[PBEsol] cubic Ni3W [Pm-3n]: bulk modulus B = 270 GPa
[PBEsol] tetragonal In4NPSbAs [I-4]: bulk modulus B = 67 GPa